## Nb$_2$CAs MAX phase in P6$_3$/mmc
DFT (r2SCAN) results
phonon-limited resistivity at 300 K along the most conductive direction (r2SCAN, with any spin-orbit correction): 14.88 micro-ohm cm